Simulation summary

PET-OMat-S (machine-learned potential) gives In3Na2PbSn2 in Pmmm a volume per atom of 27 Å^3/atom.
PBEsol predicts that NiSn2Zn in P-3m1 (remark: without LO-TO splitting) has a top zone-centre optical mode of 236 cm-1.
MEAM (force field) predicts that Fe2MnNi9 in P-3m1 has a volume per atom of 11 Å^3/atom.
PET-OMat-S (machine-learned potential) gives a neutral Sn interstitial in SnPtS3Se in Ima2 (24-atom cell, from the pure elements) an energy of formation of 0.4 eV.
PET-MAD-S 1.6 (machine-learned potential) gives a (100) slab of IrRh2Sn in I4/mmm (slab thickness = 7.9 Å) an E_surf of 1.9 J/m2.
PBEsol gives MnFe2 in P-3m1 a volume per atom of 11 Å^3/atom.
PBE gives Mg at the Hf position in hexagonal hafnium diboride (25% Mg-doped) a DOS near E_F (about ±0.4 eV) of 0.151 states/eV per atom.
PET-OMAD-S (machine-learned potential) gives the (010) surface of ZnSnPAs in Cc (4.1 Å film) an E_surf of 0.6 J/m2.
RPBE+D3 predicts that Bi2Sb2Se3Te3 in Cm has a computed band gap of 0.3 eV.
PBE predicts that a (10-11) slab of Hf2P2S in P-3m1 (slab thickness = 6.2 Å) has an ionisation energy of 3.8 eV.
HSE03 predicts that the (11-20) surface of AgHF2 in R-3m (3.7 Å film) has a computed band gap of 4.1 eV.
PBE predicts that a neutral Te-on-Ta antisite in ZrTaSe2Te2 in P2/m (24-atom cell, from the pure elements) (remark: doubtful: it includes the strain energy of another functional's geometry) has an energy of formation of 3.0 eV.
PBEsol gives C7Si in P-43m a B_0 of 350 GPa.
PBEsol gives Bi at the Mg position in KMgN2Sc in P-4m2 (1 out of 8) a doped-site bond distance d_avg, averaged over the 4 nearest neighbours of 2.315 angstrom and a ΔV/V (per-atom volumes) of 6.089 %.
r²SCAN predicts that a (11-20) slab of HgMgTe2 in R3m (slab thickness = 9.2 Å) has a computed band gap of 1.6 eV.
LDA predicts that the (110) surface of In in I4/mmm (19.5 Å film) has a DOS near E_F (about ±0.2 eV) of 0.544 states/eV per atom.
LDA gives a sheet of VSSe in P63mc (1 layer) (remark: doubtful) an electron work function of 5.5 eV.
r²SCAN gives a (010) slab of Hg2Mg2Te5Zn in Cm (slab thickness = 9.0 Å) a computed band gap of 1.8 eV.
PBEsol+D3(BJ) gives rubidium trifluoromethoxide in P21/c a computed largest energy gap near the Fermi level of 6.408 eV and a computed gap between the highest occupied and lowest unoccupied levels of 6.408 eV.
PBEsol predicts that BaGeH2O4 in I-42d has a ΔE_f of -2.0 eV/atom.
LDA gives a sheet of ZrTiSe3Te in Pm (1 layer) (remark: doubtful) an electron work function of 5.3 eV.
PBE predicts that the (010) surface of PtNi2Al3 in Cmmm (6.2 Å film) has a DOS near E_F (about ±0.2 eV) of 0.436 states/eV per atom.
PBEsol gives Cu4ScY3 in Im-3m a polycrystalline shear wave velocity of 2.473 km s⁻¹ and an elastic-constant Debye temperature T_D of 307.1 K.
revPBE gives a (110) slab of B2 ruthenium aluminide (slab thickness = 12.5 Å) an electron work function of 4.6 eV.
PBE predicts that NiPdSi2Ti2 in Pmc21 has a volumetric mass density of 6.230 g/cm³, a mean nearest-neighbor separation of 2.436 angstrom, a lattice constant a of 3.719 angstrom, a b-axis lattice constant of 7.247 angstrom, a c lattice constant of 6.270 angstrom and a mean interatomic distance between palladium and its 12 nearest neighbouring atoms of 2.716 angstrom.
PBE+D3(BJ) gives MoSeTe in R3m a lattice constant a of 3.395 angstrom, a c lattice constant of 19.72 angstrom, a volumetric mass density of 7.655 g/cm³, a mean nearest-neighbor separation of 2.597 angstrom and a mean interlayer distance of 6.574 angstrom.
PBEsol gives MgCdSTe in Pmm2 a conduction-band effective mass of 0.16 m_0.
PBEsol gives a (010) slab of N2OTi2 in Cc (slab thickness = 10.2 Å) an ionisation energy of 6.4 eV.
PBE predicts that AlAsGaP in R3m has a lattice constant a of 3.979 angstrom, a c lattice constant of 19.44 angstrom, a volumetric mass density of 3.786 g/cm³, a mean nearest-neighbor separation of 2.409 angstrom, a mean interatomic distance between aluminum and its 4 nearest neighbouring atoms of 2.433 angstrom and a mean interatomic distance between gallium and its 4 nearest neighbouring atoms of 2.437 angstrom.
In the lab, Co (β (HCP), P63/mmc) shows a mean surface energy of 2.1 J/m². SevenNet-l3i5 (machine-learned potential) gives the (10-10) surface of hcp Co in P63/mmc (6.5 Å film) an E_surf of 2.2 J/m2.
PBE gives a (010) slab of Al3Ga in C2/m (slab thickness = 8.8 Å) an electron work function of 3.9 eV.
PBE predicts that Ba2GeSn5 in Amm2 has a DOS near E_F (about ±0.4 eV) of 0.422 states/eV per atom.